Calculated properties

With harmonic transition-state theory on RPBE//rev-vdW-DF2, we obtain for BBB* dissociation to B2* + B* on the CoSi(100) surface exposing both Co and Si (remark: the surface itself rearranges; the saddle has no imaginary mode on a rigid slab) a log10 of the reverse rate coefficient in s⁻¹ per surface site at 300 °C, for unit coverages of the reacting species of 7.4.

With harmonic transition-state theory on optB88-vdW//rev-vdW-DF2, we obtain for the reaction NbCp(CO)3* → NbCp(CO)2* + CO* on Si-terminated NbSi2(10-12) (remark: the same calculation in rev-vdW-DF2 missed its lab check on barriers; the barrier may be too low, as DFT didn't follow the whole path; the barrier may be far too high, as the path may not begin at the reactant's lowest pose; an earlier saddle may be higher) a log10 of the reverse rate coefficient in s⁻¹ per surface site at 300 °C, for unit coverages of the reacting species of 4.6.

With harmonic transition-state theory on optB88-vdW//rev-vdW-DF2, we obtain for HI* → H* + I* on Hf/N-terminated HfN(100) (remark: the same calculation in rev-vdW-DF2 missed its lab check on barriers; the program warned about an electronic state; probably too high; no saddle, as the path falls straight to the products; a reactant or product has no intact minimum) a log10 of the reverse rate coefficient in s⁻¹ per surface site at 300 °C, for unit coverages of the reacting species of -7.7.

With harmonic transition-state theory on optB88-vdW//rev-vdW-DF2, we obtain for the reaction WOCl4* + SiCl3* → WOCl3* + SiCl4* on the Si-terminated tetragonal WSi2(112) surface (remark: the same calculation in rev-vdW-DF2 missed its lab check on barriers; the surface itself rearranges; a lower path, on which other bonds change too, may exist; the barrier may be far too high, as the path may not begin at the reactant's lowest pose; further bonds break past the saddle) a log10 of the reverse rate coefficient in s⁻¹ per surface site at 300 °C, for unit coverages of the reacting species of -5.3.

With harmonic transition-state theory on r2SCAN+rVV10//rev-vdW-DF2, we obtain for the reaction SiI2OCH(CH3)2* → CH3CH(CH3)O* + SiI2* on Si-terminated C49-TiSi2(021) (axes a < c < b) (remark: the same calculation in rev-vdW-DF2 missed its lab check on barriers; an adsorbate has partly split) a log10 of the reverse rate coefficient in s⁻¹ per surface site at 300 °C, for unit coverages of the reacting species of 4.4.

With harmonic transition-state theory on optB88-vdW//rev-vdW-DF2, we obtain for the reaction NH3* + F* → NH2* + HF* on the Ir(111) surface (remark: the same calculation in rev-vdW-DF2 missed its lab check on barriers) a log10 of the reverse rate coefficient in s⁻¹ per surface site at 300 °C, for unit coverages of the reacting species of 8.9.

With harmonic transition-state theory on rev-vdW-DF2, we obtain for H2* dissociation to 2 H* on SiCl/Mo(321) at a coverage of 5.4 SiCl/nm² (1.11 nm² cell) (remark: this method missed its lab check on clean surfaces' barriers; an adsorbed state may be short-lived; the layer is metastable) a log10 of the reverse rate coefficient in s⁻¹ per surface site at 300 °C, for unit coverages of the reacting species of 5.5.

With harmonic transition-state theory on RPBE//rev-vdW-DF2, we obtain for the reaction SiH3SiH2* → SiH3* + SiH2* on Ru(0001) a log10 of the reverse rate coefficient in s⁻¹ per surface site at 300 °C, for unit coverages of the reacting species of 8.1.

Calculations on scission of Si3H8* into SiH3SiHSiH3* and H* on the (100) face of the δ phase of Ni2Si terminated by Ni (axes b < a < c) with harmonic transition-state theory on RPBE//rev-vdW-DF2 (remark: a bond is so stretched that an adsorbate may be little more than its pieces; the barrier may be too low, as DFT didn't follow the whole path; it probably has a faster way to split) yield a log10 of the reverse rate coefficient in s⁻¹ per surface site at 300 °C, for unit coverages of the reacting species of 5.5.

With harmonic transition-state theory on r2SCAN+rVV10//rev-vdW-DF2, we obtain for the decomposition of adsorbed Al(CH3CH(CH2)CH3)3F to adsorbed Al(CH3CH(CH2)CH3)3 and adsorbed F on IrAl(110) terminated by both Al and Ir (remark: the same calculation in rev-vdW-DF2 missed its lab check on barriers; the barrier may be far too high, as the path may not begin at the reactant's lowest pose) a log10 of the reverse rate coefficient in s⁻¹ per surface site at 300 °C, for unit coverages of the reacting species of 8.9.

With harmonic transition-state theory on RPBE//rev-vdW-DF2, we obtain for SiH4* → SiH3* + H* on the Si-terminated (10-11) surface of hexagonal MoSi2 (remark: the saddle is mainly another motion than the bond's breaking) a log10 of the reverse rate coefficient in s⁻¹ per surface site at 300 °C, for unit coverages of the reacting species of 4.3 and a log10 γ at 300 °C, γ = reaction probability per gas-surface collision of -6.3.

Calculations on the reaction NH3* + O* → NH2* + OH* on the Rh(111) surface with harmonic transition-state theory on optB88-vdW//rev-vdW-DF2 (remark: the same calculation in rev-vdW-DF2 missed its lab check on barriers) yield a log10 of the reverse rate coefficient in s⁻¹ per surface site at 300 °C, for unit coverages of the reacting species of 8.1.

Calculations on the conversion of Ta(CH3)3(NH2)Cl2* + H* to Ta(CH3)2(NH2)Cl2* + CH4* on the N termination of ε-TaN(10-11) with harmonic transition-state theory on RPBE//rev-vdW-DF2 (remark: the barrier may be far too high, as the path may not begin at the reactant's lowest pose; the path may not begin at the reactant's pose) yield a log10 of the reverse rate coefficient in s⁻¹ per surface site at 300 °C, for unit coverages of the reacting species of -18.4.

Calculations on scission of surface-bound W(C2H4)F5 into surface-bound WF5 and C2H4 on W(110) with harmonic transition-state theory on RPBE//rev-vdW-DF2 (remark: the saddle is mainly another motion than the bond's breaking) yield a log10 of the reverse rate coefficient in s⁻¹ per surface site at 300 °C, for unit coverages of the reacting species of -0.5.

With harmonic transition-state theory on r2SCAN+rVV10//rev-vdW-DF2, we obtain for the reaction Al(C2H5)2* + RhCl3* → Al(C2H5)2Cl* + RhCl2* on Al/Rh-terminated RhAl(110) (remark: the same calculation in rev-vdW-DF2 missed its lab check on barriers; no saddle, as the path falls straight to the products) a log10 of the reverse rate coefficient in s⁻¹ per surface site at 300 °C, for unit coverages of the reacting species of 6.2.

With harmonic transition-state theory on r2SCAN+rVV10//rev-vdW-DF2, we obtain for the surface step AlH(CH3)2* + RuCl4* → AlH(CH3)2Cl* + RuCl3* on the aluminum-terminated (100) face of RuAl (remark: the same calculation in rev-vdW-DF2 missed its lab check on barriers; a bond is so stretched that an adsorbate may be little more than its pieces) a log10 of the reverse rate coefficient in s⁻¹ per surface site at 300 °C, for unit coverages of the reacting species of 6.6.